First-principles data

1. (01$\bar{1}$4) La$_{5}$Au$_{2}$Bi$_{3}$Sb$_{2}$ surface in P$\bar{3}$m1, No. 164: DFT-r2SCAN (remark: on (01−14), with the saddle 0.09 eV below the gas) activation barrier E$_{a}$ for dissociative adsorption of H$_{2}$(g) calculated with the r2SCAN functional 0 eV
2. (100) RhBiSb surface in P2$_{1}$/c, No. 14: DFT-r2SCAN (remark: on (100), nearest to Rh) activation barrier E$_{a}$ for dissociative adsorption of H$_{2}$(g) calculated with the r2SCAN functional 0.09 eV
3. (11$\bar{2}$0) Sc$_{3}$TiAs$_{4}$ surface in R$\bar{3}$m, No. 166: DFT-r2SCAN (remark: on (11−20), with the saddle 0.04 eV below the gas) activation barrier E$_{a}$ for dissociative adsorption of H$_{2}$(g) calculated with the r2SCAN functional 0 eV
4. (0001) 2H-niobium disulfide surface: DFT-r2SCAN (remark: on (0001), next to Nb) activation barrier E$_{a}$ for dissociative adsorption of H$_{2}$(g) calculated with the r2SCAN functional 1.63 eV, r2SCAN TS energy for H$_{2}$ dissociation relative to the gas-phase molecule and clean surface 1.63 eV
5. Ca3Mo2O7 in Cmc21, (100) surface: DFT-r2SCAN (remark: on (100), nearest to O) activation barrier E$_{a}$ for dissociative adsorption of H$_{2}$(g) calculated with the r2SCAN functional 0.08 eV, r²SCAN barrier height ΔE‡ for dissociating adsorbed H$_{2}$ 0.21 eV, r2SCAN TS energy for H$_{2}$ dissociation relative to the gas-phase molecule and clean surface 0.08 eV
6. (0001) Al$_{2}$Ti$_{4}$N$_{3}$ surface in P$\bar{3}$m1, No. 164: DFT-r2SCAN (remark: on (0001), next to Al) activation barrier E$_{a}$ for dissociative adsorption of H$_{2}$(g) calculated with the r2SCAN functional 0.72 eV, r2SCAN TS energy for H$_{2}$ dissociation relative to the gas-phase molecule and clean surface 0.72 eV, E$_{ads}$(dissociated H$_{2}$, adjacent fragments, r2SCAN) -0.39 eV
7. (110) Sc$_{4}$Ir$_{3}$Hg$_{2}$ surface in I4/mmm, No. 139: DFT-r2SCAN (remark: on (110), with the saddle 0.07 eV below the gas) activation barrier E$_{a}$ for dissociative adsorption of H$_{2}$(g) calculated with the r2SCAN functional 0 eV
8. RuZnSn in Cmcm, (001) surface: the study of a molecule's splitting in DFT (r2SCAN, on a path from the gas that only a learned potential relaxed) (remark: on (001)) activation barrier E$_{a}$ for dissociative adsorption of H$_{2}$(g) calculated with the r2SCAN functional 0 eV
9. (111) Ba$_{2}$Sr$_{3}$CaSi$_{2}$O$_{10}$ surface in Cmcm, No. 63: the study of a molecule's splitting in DFT (r2SCAN, on a path from the gas that only a learned potential relaxed) (remark: on (111)) activation barrier E$_{a}$ for dissociative adsorption of H$_{2}$(g) calculated with the r2SCAN functional 0 eV
10. (001) TiPt$_{2}$Zn surface in Pmmn, No. 59: DFT-r2SCAN (remark: on (001), next to Ti) activation barrier E$_{a}$ for dissociative adsorption of H$_{2}$(g) calculated with the r2SCAN functional 0.07 eV, r²SCAN barrier height ΔE‡ for dissociating adsorbed H$_{2}$ 0.34 eV, r2SCAN TS energy for H$_{2}$ dissociation relative to the gas-phase molecule and clean surface 0.07 eV
11. (010) SiTe$_{3}$ surface in Pnma, No. 62: DFT-r2SCAN (remark: on (010), next to Te) activation barrier E$_{a}$ for dissociative adsorption of H$_{2}$(g) calculated with the r2SCAN functional 0.81 eV, E$_{ads}$(dissociated H$_{2}$, adjacent fragments, r2SCAN) -0.13 eV, r2SCAN TS energy for H$_{2}$ dissociation relative to the gas-phase molecule and clean surface 0.81 eV
12. AcSi in Cmcm, (010) surface: DFT-r2SCAN (remark: on (010), next to Ac and Si) activation barrier E$_{a}$ for dissociative adsorption of H$_{2}$(g) calculated with the r2SCAN functional 0.15 eV, r²SCAN barrier height ΔE‡ for dissociating adsorbed H$_{2}$ 0.26 eV, r2SCAN TS energy for H$_{2}$ dissociation relative to the gas-phase molecule and clean surface 0.15 eV
13. (010) Hf$_{2}$NiSi$_{4}$SbTe surface in Cmmm, No. 65: DFT-r2SCAN (remark: on (010), next to Hf and Sb) activation barrier E$_{a}$ for dissociative adsorption of H$_{2}$(g) calculated with the r2SCAN functional 1.42 eV, r2SCAN TS energy for H$_{2}$ dissociation relative to the gas-phase molecule and clean surface 1.42 eV, E$_{ads}$(dissociated H$_{2}$, adjacent fragments, r2SCAN) 1.10 eV
14. (010) KLiTa$_{4}$Te$_{3}$ surface in Cmcm, No. 63: DFT-r2SCAN (remark: on the Te side of (010), next to Ta and Te) activation barrier E$_{a}$ for dissociative adsorption of H$_{2}$(g) calculated with the r2SCAN functional 2.08 eV, r2SCAN TS energy for H$_{2}$ dissociation relative to the gas-phase molecule and clean surface 2.08 eV, E$_{ads}$(dissociated H$_{2}$, adjacent fragments, r2SCAN) 1.78 eV
15. (001) Ni$_{26}$Bi$_{15}$S$_{16}$ surface in Pm, No. 6: DFT-r2SCAN (remark: on the Ni5S8 side of (001), nearest to Ni) activation barrier E$_{a}$ for dissociative adsorption of H$_{2}$(g) calculated with the r2SCAN functional 0.14 eV, r2SCAN TS energy for H$_{2}$ dissociation relative to the gas-phase molecule and clean surface 0.14 eV
16. (101) Sr$_{5}$LaV$_{2}$O$_{7}$N$_{3}$ surface in P2$_{1}$, No. 4: the study of a molecule's splitting in DFT (r2SCAN, on a path from the gas that only a learned potential relaxed) (remark: on (101)) activation barrier E$_{a}$ for dissociative adsorption of H$_{2}$(g) calculated with the r2SCAN functional 0 eV
17. Ni4Ga3Sb in Im-3m, (110) surface: DFT-r2SCAN (remark: on the NiGa side of (110), next to Ni) activation barrier E$_{a}$ for dissociative adsorption of H$_{2}$(g) calculated with the r2SCAN functional 0.35 eV, r2SCAN TS energy for H$_{2}$ dissociation relative to the gas-phase molecule and clean surface 0.35 eV
18. TiNiCuSn in F-43m, (110) surface: DFT-r2SCAN (remark: on (110), with the saddle 0.10 eV below the gas) activation barrier E$_{a}$ for dissociative adsorption of H$_{2}$(g) calculated with the r2SCAN functional 0 eV
19. (001) LiNiCuZnSb$_{2}$ surface in P4/nmm, No. 129: DFT-r2SCAN (remark: on the ZnSb side of (001), next to Sb and Zn) activation barrier E$_{a}$ for dissociative adsorption of H$_{2}$(g) calculated with the r2SCAN functional 1.05 eV, E$_{ads}$(dissociated H$_{2}$, adjacent fragments, r2SCAN) 0.67 eV, r2SCAN TS energy for H$_{2}$ dissociation relative to the gas-phase molecule and clean surface 1.05 eV
20. (0001) Ti$_{4}$RuSe$_{8}$ surface in P$\bar{3}$m1, No. 164: DFT-r2SCAN (remark: on (0001), next to Ru) activation barrier E$_{a}$ for dissociative adsorption of H$_{2}$(g) calculated with the r2SCAN functional 0.08 eV, r²SCAN barrier height ΔE‡ for dissociating adsorbed H$_{2}$ 0.27 eV, r2SCAN TS energy for H$_{2}$ dissociation relative to the gas-phase molecule and clean surface 0.08 eV, E$_{ads}$(dissociated H$_{2}$, adjacent fragments, r2SCAN) -0.17 eV
21. CaY2O4 in Pnma, (001) surface: DFT-r2SCAN (remark: on (001), next to Ca and O) activation barrier E$_{a}$ for dissociative adsorption of H$_{2}$(g) calculated with the r2SCAN functional 0.32 eV, r²SCAN barrier height ΔE‡ for dissociating adsorbed H$_{2}$ 0.45 eV, r2SCAN TS energy for H$_{2}$ dissociation relative to the gas-phase molecule and clean surface 0.32 eV, E$_{ads}$(dissociated H$_{2}$, adjacent fragments, r2SCAN) 0.06 eV
22. (001) BiIrSe surface in Pbca, No. 61: the study of a molecule's splitting in DFT (r2SCAN, on a path from the gas that only a learned potential relaxed) (remark: on (001)) activation barrier E$_{a}$ for dissociative adsorption of H$_{2}$(g) calculated with the r2SCAN functional 0 eV
23. (010) K$_{2}$ZnTe$_{2}$ surface in Ibam, No. 72: DFT-r2SCAN (remark: on (010), next to K, Te and Zn) activation barrier E$_{a}$ for dissociative adsorption of H$_{2}$(g) calculated with the r2SCAN functional 1.81 eV, r2SCAN TS energy for H$_{2}$ dissociation relative to the gas-phase molecule and clean surface 1.81 eV, E$_{ads}$(dissociated H$_{2}$, adjacent fragments, r2SCAN) 1.70 eV
24. AcN2 in C2/c, (111) surface: DFT-r2SCAN (remark: on (111), next to Ac and N) activation barrier E$_{a}$ for dissociative adsorption of H$_{2}$(g) calculated with the r2SCAN functional 0.16 eV, r²SCAN barrier height ΔE‡ for dissociating adsorbed H$_{2}$ 0.30 eV, r2SCAN TS energy for H$_{2}$ dissociation relative to the gas-phase molecule and clean surface 0.16 eV, E$_{ads}$(dissociated H$_{2}$, adjacent fragments, r2SCAN) -0.37 eV